SbVSe4 (space group P2/m), sheet, 1 layer by LDA => density of states within about 0.2 eV of the Fermi level 0.464 states/eV per atom, largest spin moment on one atom 0.000 μB
CsCl-type SiRu (110), 4.1-Å-thick slab by revPBE => density of states within about 0.2 eV of the Fermi level 0.740 states/eV per atom